According to hybrid DFT (HSE06), a carbon atom occupying a nitrogen lattice site (C_N) (next to 3 In, 2 Sc and 1 Y) in ordered YSc0.5In0.5N2 (space group Pmm2) (1 in every 16 substituted) (remark: doubtful: it includes the strain energy of another functional's geometry) has a ΔE_sub of 3.75 eV.